First-principles data

NaRuO3 (R-3m) by LAK (remark: doubtful: it includes the strain energy of another functional's geometry) -> E$_{form}$ -1.35 eV/atom
K$_2$TeAt$_6$ (I4/m, #87) by DFT (r2SCAN) -> E$_{form}$ -0.99 eV/atom
Cu2CrGeSe4 (Pmn21) by MACE-MPA-0 (machine-learned potential) -> E$_{form}$ -0.23 eV/atom
AuCoS$_2$ (P6$_3$/mmc, #194) by MACE-MPA-0 (machine-learned potential) -> E$_{form}$ -0.31 eV/atom
CaSnAs$_2$O$_8$ (C2/m, #12) by SCAN (remark: doubtful: it includes the strain energy of another functional's geometry) -> E$_{form}$ -1.93 eV/atom
NiAuIn$_3$ (P2/m, #10) by N12 (remark: doubtful: it includes the strain energy of another functional's geometry) -> E$_{form}$ -0.12 eV/atom
Mg$_3$CdPbSeTe$_4$ (Cm, #8) by DFT (LDA) (remark: doubtful: it includes the strain energy of another functional's geometry) -> E$_{form}$ -0.62 eV/atom
HfCuSiP (P4/nmm) by MS2 (remark: doubtful: it includes the strain energy of another functional's geometry) -> E$_{form}$ -0.62 eV/atom
La$_2$YAu$_3$O$_6$ (C2/m, #12) by DFT (PBEsol) -> E$_{form}$ -2.24 eV/atom
Co$_6$Zn$_3$Al$_2$Ga (Cmmm, #65) by GAM (remark: doubtful: it includes the strain energy of another functional's geometry) -> E$_{form}$ -0.19 eV/atom
NbPtAg$_3$Pd (P1, #1) by DFT (PBEsol) -> E$_{form}$ -0.10 eV/atom
Ag$_2$CdGeS$_3$Se (Cm, #8) by PET-OMat-S (machine-learned potential) -> E$_{form}$ -0.34 eV/atom
YAgO$_3$ (R$\bar{3}$c, #167) by MS-B86bl -> E$_{form}$ -1.54 eV/atom
Au$_2$InSn (R$\bar{3}$m, #166) by RPA@r2SCAN (remark: doubtful: it includes the strain energy of another functional's geometry) -> E$_{form}$ -0.11 eV/atom
Ba$_2$IrPtO$_6$ (Fm$\bar{3}$m, #225) by DFT (PBEsol) -> E$_{form}$ -1.48 eV/atom
LaPtAlO6 (P312) by optB88-vdW -> E$_{form}$ -2.19 eV/atom
GeBiSbTe₄ (P2₁/m, No. 11) by r2SCAN+rVV10 -> E$_{form}$ -0.15 eV/atom
Hf$_4$SnS$_8$Te$_2$ (P3m1, #156) by hybrid DFT (HSE06) (remark: doubtful: it includes the strain energy of another functional's geometry) -> E$_{form}$ -1.32 eV/atom
Au$_2$Al$_2$SeS$_3$ (C2, #5) by DFT (r2SCAN) -> E$_{form}$ -0.71 eV/atom
Ta$_7$Co (Pm$\bar{3}$, #200) by MACE-MPA-0 (machine-learned potential) -> E$_{form}$ 0.01 eV/atom
Ag$_8$SbP$_2$ (C2/m, #12) by DFT (PBEsol) -> E$_{form}$ 0.11 eV/atom
Sc$_3$Ga (I4/mmm, #139) by DFT (LDA) (remark: doubtful: it includes the strain energy of another functional's geometry) -> E$_{form}$ -0.29 eV/atom
Sc2SiSe (Cmcm) by DFT (PBEsol) -> E$_{form}$ -1.32 eV/atom
CdSnZn$_2$O$_4$ (P2/m, #10) by SCAN (remark: doubtful: it includes the strain energy of another functional's geometry) -> E$_{form}$ -1.18 eV/atom